Calculated properties

YB (Cmcm), neutral H interstitial, 36-atom cell, B-rich | HSE06 (remark: doubtful: it includes the strain energy of another functional's geometry) | energy of formation: -0.80 eV
ThSiSe (I4/mmm) | HSE12 (remark: doubtful) | density of states within about 0.4 eV of the Fermi energy: 0.096 states/eV per atom
TaPtSe₃Te (Cm), atomically thin sheet, 3-layer slab | HSE06+D3(BJ) (remark: doubtful) | work function: 4.28 eV
CaCuIn₂ intermetallic (Cmcm), Sr atom occupying a Ca lattice site (Sr_Ca), 1 out of 8 | PBEsol | energy of substitution: 0.17 eV